Computed values

With DFT-PBEsol, we obtain for the band of the Si-O stretch of OH bonded to Si (mixed with the bend of OH bonded to Si; motion of the slab's own bonds; 5 modes per cell) at the reacting site before the step O-SiMe3* + HfCl4 → O-HfCl3* + SiMe3Cl (earlier: SiMe3(NMe2) binds at O-H and loses NMe2 as HNMe2) on OH-terminated α-cristobalite SiO₂(101) with 4.9 single Si-OH groups per nm² (1.6 nm² cell) (remark: not checked against measurements; rough, from few k-points) an infrared intensity (per cell, summed over both in-plane directions) of 490 km/mol.
Calculations on the band of the C-H stretch of CH bonded to two C and Hf (5 modes per cell) at the reacting site after the step HfCp(NMe2)3 → Hf(C5H5)(NMe2)2* + NMe2* on bare Si(100), with buckled dimers (p(2×2)) (1.2 nm² cell) with rev-vdW-DF2 (remark: not checked against measurements; the product may have lower forms) yield an infrared intensity (per cell, field normal to the surface) of 4.4 km/mol.
With rev-vdW-DF2, we obtain for the band of the umbrella of CH3 bonded to C (mixed with the antisymmetric deformation of CH3 bonded to C; the lower in wavenumber of 2 such; one mode per cell) at the reacting site before the step Et* + H* → C2H6 (earlier: C2H6 dissociates at a bond to H) on clean Mo(110) (1.1 nm² cell) (remark: not checked against measurements) an infrared intensity (per cell, field normal to the surface) of 3.3 km/mol.
With DFT-PBEsol, we obtain for the band of the symmetric N-C stretch of CH3 bonded to N (the lower in wavenumber of 2 such; one mode per cell) at the reacting site after the step N-H* + Hf(NMe2)4 → N-Hf(NMe2)3* + HNMe2 on a-Si₃N₄ with 4.3 NH₂ sites/nm² and 4.3 NH sites/nm² (1.2 nm² cell) (remark: not checked against measurements; one small patch, and a learned potential made the glass; the product may have lower forms; rough, from few k-points) an infrared intensity (per cell, summed over both in-plane directions) of 29 km/mol.